Calculated properties

At the HISS + one-dimensional multiphonon theory with HSE06 coupling level, a pair made of a Ga interstitial and P replacing N in hexagonal gallium nitride (net spin 1 μB at charge +2 and 0 μB at charge +1) (remark: one charge is never the lowest (negative U); such values missed their lab check badly, and real capture can be far faster) shows a direct MPE electron capture cross section at room temperature (initial charge +2) of 6.1e-16 cm².
According to HSE06 + one-dimensional multiphonon theory, a pair made of vanadium replacing Si and As replacing Si in 4H-silicon carbide (P6_3mc, #186) (on the hexagonal site of Si and the quasi-cubic site of Si, net spin 1 μB at charge +1 and 2 μB at charge 0) (remark: other routes probably dominate; such values missed their lab check badly, and real capture can be far faster) has a direct MPE electron capture cross section at room temperature (initial charge +1) of 5.9e-20 cm², a direct MPE electron capture cross section at 150 K (initial charge +1) of 8.3e-20 cm², a direct MPE electron capture cross section at 450 K (initial charge +1) of 8.3e-20 cm², an electron trapping coefficient at room temperature via direct multiphonon emission, trap charge state +1 prior to capture of 1.2e-12 cm³/s and an E_a of the electron capture cross section around 300 K, defect initially in charge state +1 of 0.01 eV.